Simulation summary

PBE0-D3(BJ)//ωB97X-D3(BJ) run on the reactant complex of the gas-phase protolysis NbCl4F + HF → NbCl3F2 + HCl, singlet (remark: not checked against measurements) finished: enthalpy minus the summed enthalpies of the isolated reactants, all at 298 K = -21.5 kJ mol⁻¹
PBEsol on r²SCAN geometries run on Ag substituting for Ti in amorphous Ru50Ti50, average over sites (remark: not checked against measurements; a learned potential made the glass; only 1 site gave a value; sites were chosen for an easy hop of the host's atom) finished: solute–vacancy binding energy for an adjacent Ti vacancy (positive = attraction) = 0.11 eV, hopping barrier to a neighbouring vacant Ti site = 0.72 eV